Formula  Symmetry  Case  Functional  Remark  Result
ordered NiGe0.5Si0.5  Pmc2_1  (010) surface plane, 11.3 Å film  DFT-LDA  doubtful: it includes the strain energy of another functional's geometry  surface energy 2.43 J/m2
Zr4C3N  R-3m  oxygen incorporated on the nitrogen sublattice, 1 in 4  DFT (PBEsol)  -  density of states within about 0.4 eV of the Fermi level 0.199 states/eV per atom